Compound  Symmetry  System  Functional  Remark  Result
ZnTe  F-43m, #216  in tension along [110], other stresses relaxed  RPBE  -  σ_true (tension, ε = 15%) 5.32 GPa; σ_true (tension, ε = 17.5%) 5.66 GPa; σ_true (tension, ε = 20%) 5.88 GPa; σ_true (tension, ε = 22.5%) 5.99 GPa; σ_true (tension, ε = 25%) 6.02 GPa; σ_true (tension, ε = 27.5%) 5.96 GPa
Ge3N4  P63/m  β-Si3N4-type structure, in tension along [2-1-10], other stresses relaxed  RPBE  -  σ_true (tension, ε = 15%) 28.2 GPa; σ_true (tension, ε = 17.5%) 30.8 GPa; σ_true (tension, ε = 18.8%) 31.3 GPa
IrAl3  P63/mmc, #194  Na3As-type structure, in tension along [2-1-10], other stresses relaxed  RPBE  past the first instability in r2SCAN  σ_true (tension, ε = 20%) 18.3 GPa; σ_true (tension, ε = 22.5%) 18.5 GPa; σ_true (tension, ε = 25%) 18.6 GPa; σ_true (tension, ε = 27.5%) 18.5 GPa; σ_true (tension, ε = 30%) 18.2 GPa; σ_true (tension, ε = 32.5%) 17.9 GPa
Ni2Al3  P-3m1, #164  D513 structure, in tension along [10-10], other stresses relaxed  r2SCAN  -  σ_true (tension, ε = 1%) 2.30 GPa; σ_true (tension, ε = 2.5%) 5.51 GPa; σ_true (tension, ε = 5%) 10.0 GPa; σ_true (tension, ε = 7.5%) 13.7 GPa; σ_true (tension, ε = 10%) 16.5 GPa; σ_true (tension, ε = 12.5%) 18.5 GPa
MgAl2O4  Fd-3m, #227  spinel structure, in tension along [100], other stresses relaxed  RPBE  -  σ_true (tension, ε = 1%) 1.49 GPa; σ_true (tension, ε = 2.5%) 3.77 GPa; σ_true (tension, ε = 5%) 7.49 GPa; σ_true (tension, ε = 7.5%) 11.0 GPa; σ_true (tension, ε = 10%) 14.0 GPa; σ_true (tension, ε = 12.5%) 16.4 GPa
BAs  F-43m, #216  under a constant hydrostatic tension of 2 GPa, in tension along [100], other stresses relaxed, stress and strain counted from the hydrostatic state  RPBE  -  σ_true (tension, ε = 15%) 30.6 GPa; σ_true (tension, ε = 17.5%) 34.3 GPa; σ_true (tension, ε = 20%) 37.3 GPa; σ_true (tension, ε = 22.5%) 39.5 GPa; σ_true (tension, ε = 25%) 41.0 GPa; σ_true (tension, ε = 27.5%) 41.9 GPa
RhSi  P213, #198  B20 structure, in tension along [110], other stresses relaxed  RPBE  past the peak, where the crystal may have given way  σ_true (tension, ε = 8.8%) 10.0 GPa
WC  P-6m2, #187  WC-type structure, under a constant hydrostatic tension of 2 GPa, in tension along [0001], other stresses relaxed, stress and strain counted from the hydrostatic state  PBEsol  -  σ_true (tension, ε = 1%) 8.81 GPa; σ_true (tension, ε = 2.5%) 21.2 GPa; σ_true (tension, ε = 5%) 39.7 GPa; σ_true (tension, ε = 7.5%) 55.4 GPa; σ_true (tension, ε = 10%) 69.0 GPa
Cu  Fm-3m  ordered alloy with Bi on 1 of 16 Cu sites, neutral Cu15Bi cell of symmetry Im-3m, in tension along [110], other stresses relaxed  PBEsol  -  σ_true (tension, ε = 10%) 2.72 GPa
CuBe  Pm-3m, #221  in tension along [111], other stresses relaxed  r2SCAN  past the first instability in r2SCAN  σ_true (tension, ε = 27.5%) 27.7 GPa; σ_true (tension, ε = 30%) 26.9 GPa
TiAl3  I4/mmm, #139  D022 structure, in tension along [001], other stresses relaxed  RPBE  -  σ_true (tension, ε = 1%) 1.89 GPa; σ_true (tension, ε = 2.5%) 4.63 GPa; σ_true (tension, ε = 5%) 8.80 GPa; σ_true (tension, ε = 7.5%) 12.4 GPa; σ_true (tension, ε = 10%) 15.4 GPa; σ_true (tension, ε = 12.5%) 17.8 GPa
PtAl2  Fm-3m, #225  fluorite-type structure, under a constant hydrostatic pressure of 4 GPa, in tension along [100], other stresses relaxed, stress and strain counted from the hydrostatic state  r2SCAN  past the first instability in r2SCAN  σ_true (tension, ε = 10%) 8.40 GPa; σ_true (tension, ε = 12.5%) 10.1 GPa; σ_true (tension, ε = 15%) 12.2 GPa; σ_true (tension, ε = 17.5%) 14.4 GPa; σ_true (tension, ε = 20%) 16.8 GPa; σ_true (tension, ε = 22.5%) 19.4 GPa